Computed values

formula & space group & measured & functional & result \\
\hline
Rh$_{2}$ZnAl intermetallic & Fm$\bar{3}$m & - & DFT (r2SCAN) & plasma frequency ω$_{p}$ 6.23 eV; v$_{F}$,rms 8.64 ×10⁵ m/s; product of resistivity and mean free path 11.4 ×10⁻¹⁶ Ω m² \\
manganese aluminum silicide Mn$_{6}$AlSi & P4/mmm & - & DFT (r2SCAN) & DOS at E$_{F}$ 0.55 per eV per atom \\
Hf$_{2}$NiCu$_{3}$ intermetallic & P4mm & - & DFT (r2SCAN) & plasma frequency ω$_{p}$ 3.55 eV; v$_{F}$,rms 4.78 ×10⁵ m/s; product of resistivity and mean free path 20.0 ×10⁻¹⁶ Ω m²; smallest intraband plasma frequency 2.03 eV; maximum Drude plasma frequency 4.10 eV; best-axis ρλ 14.9 ×10⁻¹⁶ Ω m² \\
Sc$_{5}$Pd$_{4}$In intermetallic & P4/mmm & - & DFT (r2SCAN) & C$_{11}$ 156 GPa; C$_{12}$ 83.6 GPa; C$_{13}$ 87.8 GPa; C$_{33}$ 133 GPa; C$_{44}$ 46.8 GPa; C$_{66}$ 45.7 GPa \\
potassium hexachlorohafnate(IV) (K$_{2}$HfCl$_{6}$) & P2$_{1}$/c & K2HfCl6 (Fm-3m): formation enthalpy -1957 kJ/mol (298 K) & r²SCAN+rVV10 & formation enthalpy -2.3 eV atom⁻¹ \\
W2Ir5Pd & Amm2 & - & DFT (r2SCAN) & unscreened Drude plasma energy 3.79 eV; lowest unscreened intraband plasma energy over electric-field directions 3.59 eV; solar absorptance of an opaque sample 39 %; T$_{vis}$ of a 10 nm film 11 %; spectral extent of optical hyperbolicity 0.00 eV; average interband ε₂ between 800 and 2500 nm 50 \\
magnesium silicide Mg$_{3}$Si$_{2}$ & P4$_{3}$2$_{1}$2 & - & DFT (r2SCAN) & DOS at E$_{F}$ 0.26 per eV per atom \\
ScMn4Al8 & I4/mmm & - & DFT (r2SCAN) & Mn quadrupolar coupling constant C$_{Q}$ (absolute value) 26.1 MHz; highest NQR transition frequency for Mn 7.82 MHz \\
cesium sodium cobalt fluoride Cs$_{2}$NaCoF$_{6}$ & C2/m & - & r²SCAN+U & C$_{11}$ 66.2 GPa; C$_{12}$ 26.1 GPa; C$_{13}$ 25.1 GPa; C$_{22}$ 65.1 GPa; C$_{23}$ 24.8 GPa; C$_{33}$ 69.6 GPa \\
PbBiS$_{2}$Br & P2$_{1}$/m & - & r²SCAN+rVV10 & V/N 30 Å3/atom \\
LaAgIn intermetallic & P$\bar{6}$m2 & - & DFT (r2SCAN) & ε$_{2}$ at 0.5 eV excluding the intraband (Drude) term 22; ε$_{2}$ at 0.75 eV excluding the intraband (Drude) term 25; ε$_{2}$ at 1 eV excluding the intraband (Drude) term 33; ε$_{2}$ at 1.25 eV excluding the intraband (Drude) term 23; ε$_{2}$ at 1.5 eV excluding the intraband (Drude) term 22; ε$_{2}$ at 2 eV excluding the intraband (Drude) term 20 \\
CsPt(PO$_{4}$)$_{2}$ & R$\bar{3}$ & - & hybrid DFT (HSE06) & calculated E$_{g}$ (one spin channel) 4.11 eV \\